First-principles data

the gas-phase dissociative electron attachment e⁻ + SeCl(NiPr2) → Se(NiPr2) + Cl⁻ was studied in r2SCAN-D4//ωB97X-D3(BJ) (remark: not checked against measurements), where its thermochemical threshold at 0 K equals -1.04 eV.